DFT results

- I-42m Cu2CdSiTe4(103) on R-3m AgScO2(0001): r²SCAN+rVV10 work of separation 1.48 J/m², shortest distance across 1.90 Å, interface dipole 1.51 eV
- TiCoSb(110)/BeS(110) interface: r²SCAN+rVV10 work of separation 0.967 J/m², shortest distance across 2.30 Å, interface dipole -0.605 eV
- P42/n Zr3Ge(100) on Fm-3m Cu(100): r²SCAN+rVV10 work of separation 3.24 J/m², shortest distance across 2.51 Å, contact potential -1.12 eV
- P63/mmc Ti2GaC(0001) on F-43m BAs(110): r²SCAN+rVV10 (remark: this method failed a lab check: work of separation) work of separation 3.71 J/m²
- Pt(100)/cubic PbTiO3(100) interface: r²SCAN+rVV10 (remark: this method failed a lab check: work of separation) work of separation 1.95 J/m²
- Ta(110)/rhombohedral Al2O3(01-12) interface, lattice match 2: r²SCAN+rVV10 (remark: this method failed a lab check: work of separation) work of separation 2.02 J/m²
- BaF2(110)/ZrSiO4(100) interface: r²SCAN+rVV10 work of separation 0.968 J/m², shortest distance across 2.09 Å, interface dipole -2.34 eV
- fcc Co(111)/Rb2TeCl6(111) interface: r²SCAN+rVV10 (remark: this method failed a lab check: work of separation) work of separation 0.756 J/m²
- MgSiAs2(001)/SnF4(001) interface: r²SCAN+rVV10 work of separation 1.99 J/m², shortest distance across 1.66 Å, interface dipole -1.90 eV
- Fm-3m Cu(100) on Pmc21 AlInN2(100) [wurtzite (11-20)]: r²SCAN+rVV10 (remark: this method failed a lab check: work of separation) work of separation 2.09 J/m²
- F-43m AlSb(110) on F-43m GaSb(110): r²SCAN+rVV10 work of separation 1.45 J/m², shortest distance across 2.65 Å, interface dipole -0.0404 eV
- Na(110)/MoP(10-10) interface, lattice match 3: r²SCAN+rVV10 work of separation 1.67 J/m², shortest distance across 2.81 Å, contact potential -2.52 eV
- Cu2O(111)/Al4C3(0001) interface: r²SCAN+rVV10 work of separation 1.39 J/m², shortest distance across 1.87 Å, interface dipole 0.781 eV
- Bi2OS2(001)/Sr2TiO4(001) interface, lattice match 2: r²SCAN+rVV10 work of separation 0.455 J/m², shortest distance across 2.28 Å, interface dipole 1.83 eV
- InGaAs2(100) [zincblende (110)]/Ag2SeO4(011) interface: r²SCAN+rVV10 work of separation 1.04 J/m², shortest distance across 2.19 Å, interface dipole -0.392 eV
- YGa2(10-11)/YRh2(100) interface: r²SCAN+rVV10 work of separation 2.97 J/m², shortest distance across 2.47 Å, contact potential -0.154 eV